{"compound": "CN2TaW2", "space_group": "Cm, #8", "system": "P_N defect (next to 3 Ta and 3 W), 8.33% P", "method": "DFT-PBE", "cell parameter a [Å]": 7.698, "length of lattice vector b [Å]": 2.947, "c-axis lattice parameter [Å]": 5.870, "average distance from the impurity site to the 6 nearest atoms [Å]": 2.335, "change in average atomic volume [%]": 2.545}